First-principles data

[LAK on r2SCAN geometries] a-InGaZnO4 (low density, 5.24 g/cc), O atom (bonded to 2 Ga and 1 Zn; 2.99 Å from the defect) at an O vacancy (charge +2; the missing O was bonded to 1 In, 1 Ga and 1 Zn; nearest metals Zn at 2.2 Å, Ga at 3.0 Å, Zn at 3.4 Å, In at 3.4 Å and Zn at 3.4 Å) (remark: such values missed their lab check; a learned potential made the glass; the structure isn't a minimum in HSE06; includes a lasting rearrangement of the glass): ¹⁷O C_Q = 5.85 MHz